DFT results

Formula, Space group, Functional, Result
Pt5Ba2P, "I4mm, #107", r²SCAN, "electrons per atom (filled shells, Ba 5p) 6.0; band centre from the Fermi level (filled shells, Ba 5p) -13.30 eV; electrons per atom (filled shells, Pt 5d) 9.1; band centre from the Fermi level (filled shells, Pt 5d) -3.02 eV; electrons per atom (filled shells, P 3p) 3.7; band centre from the Fermi level (filled shells, P 3p) -5.23 eV"
CuMgTi(PO4)3, R3c, r²SCAN, "electrons per atom (filled shells, O 2p) 5.0; band centre from the valence band top (filled shells, O 2p) -3.10 eV"
In2Au3Sb, "Cmcm, #63", r²SCAN, "electrons per atom (filled shells, Sb 5s) 1.8; band centre from the Fermi level (filled shells, Sb 5s) -9.34 eV; electrons per atom (filled shells, Sb 5p) 3.4; band centre from the Fermi level (filled shells, Sb 5p) -3.50 eV"
Ru2VZr, "Fm-3m, #225", r²SCAN, "electrons per atom (filled shells, Zr 4d) 3.0; band centre from the Fermi level (filled shells, Zr 4d) -3.24 eV; electrons per atom (filled shells, V 3d) 3.7; band centre from the Fermi level (filled shells, V 3d) -2.30 eV; electrons per atom (filled shells, Ru 4d) 7.4; band centre from the Fermi level (filled shells, Ru 4d) -2.97 eV"
HfZn2Ge, P4/mmm, r²SCAN, "electrons per atom (filled shells, Hf 5d) 3.9; band centre from the Fermi level (filled shells, Hf 5d) -2.95 eV; electrons per atom (filled shells, Zn 3d) 9.9; band centre from the Fermi level (filled shells, Zn 3d) -7.93 eV; electrons per atom (filled shells, Ge 4s) 1.5; band centre from the Fermi level (filled shells, Ge 4s) -9.60 eV"
Cu2SeF, C2/m, r²SCAN, "electrons per atom (filled shells, Cu 3d) 9.6; band centre from the Fermi level (filled shells, Cu 3d) -2.04 eV; electrons per atom (filled shells, Se 4p) 4.7; band centre from the Fermi level (filled shells, Se 4p) -3.94 eV; electrons per atom (filled shells, F 2p) 5.7; band centre from the Fermi level (filled shells, F 2p) -5.11 eV"
Sc2Pt9Zn, P4/mmm, r²SCAN, "electrons per atom (filled shells, Sc 3d) 1.9; band centre from the Fermi level (filled shells, Sc 3d) -3.11 eV; electrons per atom (filled shells, Pt 5d) 9.0; band centre from the Fermi level (filled shells, Pt 5d) -3.38 eV; electrons per atom (filled shells, Zn 3d) 10; band centre from the Fermi level (filled shells, Zn 3d) -7.06 eV"
Sn2InNaI6, "R3, #146", r2SCAN+rVV10, "electrons per atom (filled shells, In 5s) 2.0; band centre from the valence band top (filled shells, In 5s) -3.10 eV; electrons per atom (filled shells, In 5p) 1.0; electrons per atom (filled shells, Sn 5s) 1.9; band centre from the valence band top (filled shells, Sn 5s) -6.09 eV; electrons per atom (filled shells, Sn 5p) 1.7"
Ni3Fe4P6O24, "P-1, #2", r2SCAN+U, "electrons per atom (filled shells, Ni 3d) 8.2; band centre from the valence band top (filled shells, Ni 3d) -2.48 eV; electrons per atom (filled shells, Fe 3d) 5.6; band centre from the valence band top (filled shells, Fe 3d) -5.84 eV; electrons per atom (filled shells, P 3p) 1.0; band centre from the valence band top (filled shells, P 3p) -5.31 eV"
ordered K2.5Na0.5CeS3O12, "C2/m, #12", r2SCAN+U, "electrons per atom (filled shells, K 3p) 6.0; band centre from the valence band top (filled shells, K 3p) -13.00 eV; electrons per atom (filled shells, Ce 5d) 1.1; band centre from the valence band top (filled shells, Ce 5d) -5.64 eV; electrons per atom (filled shells, Ce 4f) 1.2; band centre from the valence band top (filled shells, Ce 4f) -0.20 eV"
Fr2GeB4O9, "C2, #5", r²SCAN, "electrons per atom (filled shells, O 2p) 5.0; band centre from the valence band top (filled shells, O 2p) -3.05 eV"
RbSr4B3O9, "Ama2, #40", r²SCAN, "electrons per atom (filled shells, Rb 4p) 5.9; band centre from the valence band top (filled shells, Rb 4p) -9.83 eV; electrons per atom (filled shells, B 2p) 1.1; band centre from the valence band top (filled shells, B 2p) -3.88 eV; electrons per atom (filled shells, O 2p) 5.1; band centre from the valence band top (filled shells, O 2p) -2.25 eV"
FeMgSi2O6, "C2/c, #15", r2SCAN+U, "electrons per atom (filled shells, Fe 3d) 6.2; band centre from the valence band top (filled shells, Fe 3d) -3.34 eV; electrons per atom (filled shells, Si 3p) 0.9; band centre from the valence band top (filled shells, Si 3p) -6.71 eV; electrons per atom (filled shells, O 2p) 5.2; band centre from the valence band top (filled shells, O 2p) -4.97 eV"
RuHoGe, "Pnma, #62", r²SCAN, "electrons per atom (filled shells, Ho 5d) 2.1; band centre from the Fermi level (filled shells, Ho 5d) -2.35 eV; electrons per atom (filled shells, Ru 4d) 7.5; band centre from the Fermi level (filled shells, Ru 4d) -2.04 eV; electrons per atom (filled shells, Ge 4s) 1.3; band centre from the Fermi level (filled shells, Ge 4s) -9.10 eV"
Sc2Ir5Sn, Pbam, r²SCAN, "electrons per atom (filled shells, Sc 3d) 1.9; band centre from the Fermi level (filled shells, Sc 3d) -2.71 eV; electrons per atom (filled shells, Ir 5d) 8.0; band centre from the Fermi level (filled shells, Ir 5d) -2.75 eV; electrons per atom (filled shells, Sn 5s) 1.3; band centre from the Fermi level (filled shells, Sn 5s) -8.64 eV"
NbV2Ru3, Pmma, r²SCAN, "electrons per atom (filled shells, Nb 4d) 4.1; band centre from the Fermi level (filled shells, Nb 4d) -3.66 eV; electrons per atom (filled shells, V 3d) 3.8; band centre from the Fermi level (filled shells, V 3d) -2.26 eV; electrons per atom (filled shells, Ru 4d) 7.3; band centre from the Fermi level (filled shells, Ru 4d) -3.15 eV"
InSb4Te7, "P-3m1, #164", r2SCAN+rVV10, "electrons per atom (filled shells, In 5s) 1.4; band centre from the Fermi level (filled shells, In 5s) -4.79 eV; electrons per atom (filled shells, In 5p) 1.6; electrons per atom (filled shells, Sb 5s) 1.9; band centre from the Fermi level (filled shells, Sb 5s) -9.17 eV; electrons per atom (filled shells, Sb 5p) 2.8"
Sr2ZnIn3, Cm, r²SCAN, "electrons per atom (filled shells, Zn 3d) 10; band centre from the Fermi level (filled shells, Zn 3d) -7.27 eV; electrons per atom (filled shells, In 5s) 1.3; band centre from the Fermi level (filled shells, In 5s) -5.57 eV; electrons per atom (filled shells, In 5p) 2.8; band centre from the Fermi level (filled shells, In 5p) -2.07 eV"
SeOF2, "Pca21, #29", r2SCAN+rVV10, "electrons per atom (filled shells, Se 4p) 1.9; band centre from the valence band top (filled shells, Se 4p) -4.91 eV; electrons per atom (filled shells, O 2p) 4.8; band centre from the valence band top (filled shells, O 2p) -2.11 eV; electrons per atom (filled shells, F 2p) 5.5; band centre from the valence band top (filled shells, F 2p) -3.71 eV"
PtNiAgO4, "Imma, #74", r2SCAN+U, "electrons per atom (filled shells, O 2p) 4.9; band centre from the Fermi level (filled shells, O 2p) -4.18 eV"
AuLaBa2O6, "Fm-3m, #225", r²SCAN, "electrons per atom (filled shells, Au 5d) 8.1; band centre from the valence band top (filled shells, Au 5d) -4.98 eV; electrons per atom (filled shells, O 2p) 5.0; band centre from the valence band top (filled shells, O 2p) -1.49 eV"
ordered Cs0.5Rb0.125K0.375I, "R-3m, #166", r2SCAN+rVV10, "electrons per atom (filled shells, I 5p) 5.8; band centre from the valence band top (filled shells, I 5p) -0.44 eV"
Hf11N12, "P-1, #2", r²SCAN, "electrons per atom (filled shells, Hf 5d) 2.3; band centre from the Fermi level (filled shells, Hf 5d) -4.77 eV; electrons per atom (filled shells, N 2p) 4.1; band centre from the Fermi level (filled shells, N 2p) -5.41 eV"
Th2YRb3Te6, "C2/m, #12", r2SCAN+rVV10, "electrons per atom (filled shells, Te 5s) 1.7; band centre from the Fermi level (filled shells, Te 5s) -11.87 eV; electrons per atom (filled shells, Te 5p) 4.7; band centre from the Fermi level (filled shells, Te 5p) -3.55 eV"